First-principles data

Task: estimate the GGA-PBE result for the (11-20) surface of Ga2Al3Sb5 (space group R3m) (8.8 Å film).
Answer: surface energy 0.5 J/m^2

Task: estimate the DFT-LDA result for the (001) face of zirconium titanate (space group I41/a, no. 88) (10.4 Å thick).
Answer: surface energy 1.5 J/m^2

Q: What does GGA-PBE give for the (001) face of lithium nickel dioxide (space group I41/amd, no. 141) (8.3 Å thick)?
A: The surface energy is 1.2 J/m^2.

Task: estimate the DFT-LDA result for the (100) face of Au3In (space group Pmmn, no. 59) (4.7 Å thick) (remark: doubtful: it includes the strain energy of another functional's geometry).
Answer: surface energy 1.0 J/m^2

Q: What does GGA-PBEsol give for the (110) surface of Cd3Se2Te (space group Cmc21) (4.3 Å film)?
A: The surface energy is 0.2 J/m^2.

Q: What does GGA-PBEsol give for the (100) face of CdGeTe4Tl2 (space group I-42m, no. 121) (12.5 Å thick)?
A: The surface energy is 0.2 J/m^2.

Task: estimate the GGA-PBE result for the (110) face of Al2CoNi (space group P4/mmm, no. 123) (4.1 Å thick).
Answer: surface energy 1.9 J/m^2

Task: estimate the GGA-PBEsol result for the (001) surface of MnP-type NiSi (space group Pnma) (8.3 Å film).
Answer: surface energy 2.2 J/m^2

Q: What does GGA-PBE give for the (110) face of hawleyite (cadmium(II) sulfide) (4.2 Å thick)?
A: The surface energy is 0.3 J/m^2.

Q: What does r2SCAN meta-GGA give for the (010) surface of In3AsSb2 (space group Imm2) (13.8 Å film)?
A: The surface energy is 0.4 J/m^2.

Task: estimate the GGA-PBEsol result for the (10-11) face of lithium orthotellurate (space group R-3, no. 148) (5.0 Å thick) (remark: doubtful: it includes the strain energy of another functional's geometry).
Answer: surface energy 0.5 J/m^2

Task: estimate the GGA-PBEsol result for the (110) face of Co2FeNi (space group P4/mmm, no. 123) (5.2 Å thick).
Answer: surface energy 2.8 J/m^2

Q: What does EAM (force field) give for the (10-10) face of hcp elemental ruthenium (11.8 Å thick)?
A: The surface energy is 2.9 J/m^2.

Q: What does r2SCAN meta-GGA give for the (101) face of anti-ThCr2Si2-type BiLa2O2 (11.6 Å thick) (remark: doubtful: it includes the strain energy of another functional's geometry)?
A: The surface energy is 0.8 J/m^2.

Q: What does SevenNet-0 (machine-learned potential) give for the (110) face of C2TaV (space group P4/mmm, no. 123) (6.5 Å thick)?
A: The surface energy is 1.5 J/m^2.

Task: estimate the SevenNet-0+D3(BJ) (machine-learned potential) result for the (11-20) face of magnesium silicon nitride (space group P3m1, no. 156) (7.8 Å thick).
Answer: surface energy 1.4 J/m^2